At the PBEsol level, TiIrCu in Cmcm (under an applied pressure of 5 GPa) shows an a of 2.962 angstrom, a lattice parameter b of 12.97 angstrom, a lattice constant c of 4.191 angstrom, a volumetric mass density of 12.53 g cm⁻³, an avg. NN distance rNN of 2.579 angstrom and a shortest Cu–neighbor distance in the first coordination shell of 2.575 angstrom.